Simulation summary

intermetallic Ru4Ir4Ni(110) surface (I4/mmm, no. 139), 11.3 Å thick | PBEsol | density of states within about 0.2 eV of the Fermi level 1.179 states/eV per atom
intermetallic RuIn3, (100)-oriented slab, thickness of about 10 Å, with substitution of the outermost In by Al | PBEsol | density of states within about 0.2 eV of the Fermi level 0.484 states/eV per atom
Sc2SbSe (Pmmn), (001) surface, 13.8 Å film | r²SCAN | density of states within about 0.2 eV of the Fermi level 0.496 states/eV per atom
TaIr (P4/mmm), (110) surface, 6.0 Å film | mBEEF | density of states within about 0.2 eV of the Fermi level 1.152 states/eV per atom
intermetallic ScPtSn, (10-10)-oriented slab, thickness of about 8 Å, with substitution of the outermost Pt by Pd | HSE06 | density of states within about 0.2 eV of the Fermi level 0.576 states/eV per atom
intermetallic HfZrAg(110) surface (P4/mmm, no. 123), 4.5 Å thick | LDA | density of states within about 0.2 eV of the Fermi level 1.344 states/eV per atom
intermetallic WRh3(111) surface (Pm-3m, no. 221), 11.0 Å thick | PBEsol | density of states within about 0.2 eV of the Fermi level 0.752 states/eV per atom
intermetallic TiCo2Al2 (I4mm, no. 107) | r2SCAN+rVV10 | density of states within about 0.2 eV of the Fermi level 0.685 states/eV per atom
intermetallic V8Mo4Cr(110) surface (C2/m, no. 12), 7.6 Å thick | WC | density of states within about 0.2 eV of the Fermi level 1.225 states/eV per atom
intermetallic YGa3Al2 (P-3m1, no. 164) | PBEsol | density of states within about 0.2 eV of the Fermi level 0.206 states/eV per atom
intermetallic Ti2WNi(110) surface (P4/mmm, no. 123), 10.9 Å thick | PBEsol | density of states within about 0.2 eV of the Fermi level 1.174 states/eV per atom
lanthanum yttrium antimonide La2YSb2 (P4/mbm, no. 127), (101) facet, 7.7 Å thick | PBEsol | density of states within about 0.2 eV of the Fermi level 0.965 states/eV per atom
intermetallic Mn3Co7(101) surface (P4/mmm, no. 123), 9.6 Å thick | HSE06 (remark: not the ground state; doubtful) | density of states within about 0.2 eV of the Fermi level 0.298 states/eV per atom | spin polarisation near the Fermi level -18.75 %
intermetallic ScV4Ru5(110) surface (P4/mmm, no. 123), 4.2 Å thick | HSE06 | density of states within about 0.2 eV of the Fermi level 0.618 states/eV per atom
intermetallic CoNi2 (Immm, no. 71) | LDA | density of states within about 0.2 eV of the Fermi level 0.962 states/eV per atom | mean Fermi velocity 3.038 10⁵ m/s | spin polarisation near the Fermi level -66.42 % | largest spin moment on one atom 1.637 μB
intermetallic La5Ag4Cu (P4/mmm, no. 123) | r2SCAN+rVV10 | density of states within about 0.2 eV of the Fermi level 0.886 states/eV per atom
magnesium gold germanide Mg5Au4Ge (P4/mmm, no. 123) | HSE06 | density of states within about 0.2 eV of the Fermi level 0.230 states/eV per atom
intermetallic VWRu, (100)-oriented slab, ~8 Å thick | r²SCAN | density of states within about 0.2 eV of the Fermi level 0.904 states/eV per atom
zirconium zinc antimonide Zr6ZnSb2 (P-62m, no. 189) | r2SCAN+SOC | density of states within about 0.2 eV of the Fermi level 0.543 states/eV per atom
intermetallic Zr2NbIn(110) surface (P4/mmm, no. 123), 7.5 Å thick | HSE06 | density of states within about 0.2 eV of the Fermi level 0.927 states/eV per atom
intermetallic RuCoCu2Al6(11-20) surface (P3m1, no. 156), 8.2 Å thick | r²SCAN | density of states within about 0.2 eV of the Fermi level 0.456 states/eV per atom
intermetallic MnFe2Ni3 (P4/mmm, no. 123) | LDA | density of states within about 0.2 eV of the Fermi level 1.122 states/eV per atom | spin polarisation near the Fermi level 16.01 % | largest spin moment on one atom 2.399 μB
intermetallic La5AgZn4(110) surface (P4/mmm, no. 123), 10.5 Å thick | r²SCAN (remark: doubtful: the cells may differ in a second way, such as a distortion that only some of them made, so their differences needn't come from the stated change) | density of states within about 0.2 eV of the Fermi level 0.880 states/eV per atom
manganese rhodium silicide Mn2Rh3Si (Cmmm, no. 65), (010) facet, 18.9 Å thick | PBEsol | density of states within about 0.2 eV of the Fermi level 0.502 states/eV per atom | spin polarisation near the Fermi level 40.01 % | largest spin moment on one atom 3.981 μB